DFT results

bare MgO(100), F atom (bonded to 2 Mg of the surface) of reacted XeF2 (split into Xe (with no bond to the surface) and 2 × F (on Mg)), coverage 0.71 per nm² | r²SCAN on r²SCAN+rVV10 geometries (remark: other products may be lower) | Bader effective charge of fluorine in the ground state: -0.89 e | Bader charge on F in the core-hole state, including the charge of the hole: -0.03 e | adsorbate's uptake of Bader electrons in response to core ionisation (overstates the charge transfer): 0.13
excess fluorine atom in a-W36Si14N50, in one cell, at the highest saddle of the easiest endless path, with nearby atoms W 2.11, N 2.20, N 2.25, W 2.29, N 2.30, W 2.48 Å away | r2SCAN (remark: a learned potential made the glass) | Bader charge on F: -0.76 e | approx. partial volume V_F: 5.5 Å3 | Δr_max over all host atoms (found for N): 0.54 angstrom